Calculated properties

Crystal; System; Theory; Remark; Maxwellian-averaged ionization rate coefficient at an electron temperature of 2 eV [m³/s]; Maxwellian-averaged ionization rate coefficient at an electron temperature of 3 eV [m³/s]; Maxwellian-averaged ionization rate coefficient at an electron temperature of 5 eV [m³/s]; Maxwellian-averaged ionization rate coefficient at an electron temperature of 10 eV [m³/s]
gaseous YI2(OH); name: hydroxodiiodoyttrium; binary-encounter-Bethe (BEB) theory on G0W0 levels//ωB97X-D3(BJ); not checked against measurements; 1.1e-15; 7.4e-15; 3.9e-14; 1.6e-13